formula & symmetry & case & theory & remark & result & measured \\
\hline
Ba9Pd6O2 (barium palladium oxide) & P-62m & - & r2SCAN & - & calculated bandgap energy 0.00 eV & - \\
W3TeSe5 & R3m & - & r²SCAN+rVV10 & - & formation energy from the elements -0.51 eV per atom & - \\
W4Fe2K3Cs9O24 & P-3m1 & - & r²SCAN+U & the crystal is unstable & reaction energy for O2 evolution -1.28 eV per molecule & - \\
GeAs2O5(001) slab & Pbcn & - & r2SCAN & - & E_vac − E_VBM 5.98 eV & - \\
MnIrBi4 intermetallic & P21212 & (012)-oriented surface & r²SCAN+rVV10 & - & surface formation energy 0.79 J/m^2 & - \\
Bi16O23 & P1 & no spin & r2SCAN & - & crystallographic density Dx 9.25 g cm⁻³; cohesive energy of the solid 3.84 eV per atom & - \\
CaSrOBrCl & C2/m & - & r2SCAN & - & crystallographic density Dx 3.52 g cm⁻³; formation energy with respect to competing phases 101 meV per atom; cohesive energy of the solid 4.65 eV per atom & - \\
Tl2TiO3 (thallium titanium oxide) & Pnma & (101)-oriented surface & r²SCAN+rVV10 & - & E_vac − E_VBM 4.95 eV & - \\
Mg3GaN & Pm-3m & - & r2SCAN & - & calculated bandgap energy 0.00 eV & - \\
InAsS4(121) slab & I-4 & - & r²SCAN+rVV10 & - & surface formation energy 0.37 J/m^2 & - \\
CeThO4 & I41/amd & ion: Cu, by: interstitial, directions: 1 & a search for hops corrected in HSE06 (with a learned potential, which alone relaxed some or all structures) & - & copper interstitial migration energy along the most favorable pathway (HSE06) 1.75 eV & - \\
GdSc15O24 & P1 & - & r2SCAN & the magnetic order is undecided & net magnetic moment μ 0.17 μB/atom & - \\
PbMg15Te16 (lead magnesium telluride) & I-43m & - & r2SCAN & - & volume per atom 34.5 A^3/atom & - \\
Zr15V2W31O128 (zirconium vanadium tungsten oxide) & R3 & - & r2SCAN & - & crystallographic density Dx 4.96 g cm⁻³; formation energy with respect to competing phases 59 meV per atom; cohesive energy of the solid 6.64 eV per atom & - \\
GdAcUO6 (gadolinium actinium uranium oxide) & P21/m & - & r2SCAN & - & formation energy from the elements -3.63 eV per atom & - \\
Ag2Cd7S8 & I-4m2 & - & r²SCAN+rVV10 & - & volume per atom 24.6 A^3/atom & - \\
triclinic tungstia & - & - & r²SCAN+rVV10 & - & elastic shear modulus 39 GPa; Young's modulus 91 GPa & - \\
V8Mg2Li5NaB18F2 & P3m1 & - & r2SCAN & - & crystallographic density Dx 3.49 g cm⁻³; cohesive energy of the solid 5.40 eV per atom; N(EF) 0.309 per eV per atom & - \\
WPt3 & Cm & - & r2SCAN & - & crystallographic density Dx 21.00 g cm⁻³; formation energy with respect to competing phases 0 meV per atom; cohesive energy of the solid 6.54 eV per atom; N(EF) 0.49 per eV per atom & - \\
Hf15MoC16 (hafnium molybdenum carbide) & P63/mmc & - & r2SCAN & - & bulk modulus K 252 GPa & - \\
Y5Hf3N8 (yttrium hafnium nitride) & P4/mmm & (001)-oriented surface & r2SCAN & - & surface formation energy 1.21 J/m^2 & - \\
Fe4Ni5Al10 & I4/m & - & r2SCAN & - & calculated bandgap energy 0.00 eV & - \\
zinc metavanadate (ZnV2O6) & P-1 & - & r2SCAN & - & EST(h⁺) 0.31 eV; position of the hole polaron level relative to the valence band edge 1.07 eV & - \\
YCaSiO3N & Pnma & - & r2SCAN & - & net magnetic moment μ 0.00 μB/atom & - \\
HfRbON & P4/nmm & face: (0 0 1) & r²SCAN+rVV10, with faces that a learned potential relaxed and DFT didn't & - & energy of formation of a 5 nm nanocrystal based on surface slabs optimised with an ML potential instead of DFT -2.121 eV per atom & - \\
Be7MgGe8N16 & P1 & - & r²SCANh & - & net magnetic moment μ 0.00 μB/atom & - \\
Mg2TlSn2As5 (magnesium thallium tin arsenide) & P1 & - & r²SCAN+rVV10 & - & elastic shear modulus 23 GPa; Young's modulus 61 GPa & - \\
bismuth copper selenium oxide (BiCuOSe) & P4/nmm & - & r2SCAN & - & crystallographic density Dx 8.80 g cm⁻³; formation energy with respect to competing phases -9 meV per atom; cohesive energy of the solid 3.60 eV per atom & density 8.9 g/cm³ (298 K, theoretical density from cell) \\
AlZnPS & P3m1 & - & HSEsol & - & formation energy from the elements -0.84 eV per atom & - \\
Lu6Zr21C26 (lutetium zirconium carbide) & Fm-3m & interstitial H & r2SCAN & - & E_bind (single H interstitial) 1.53 eV; volume occupied by a single inserted H atom -0.8 Å3; total magnetic moment of the cell with one extra H atom relative to the pristine cell -0.94 μB & - \\
Sc11Ge10 (scandium germanide) & I4/mmm & - & r2SCAN & - & net magnetic moment μ 0.00 μB/atom & - \\
LiSi2N3 & Cmc21 & - & r2SCAN & - & crystallographic density Dx 3.00 g cm⁻³; formation energy with respect to competing phases -108 meV per atom; cohesive energy of the solid 5.54 eV per atom & - \\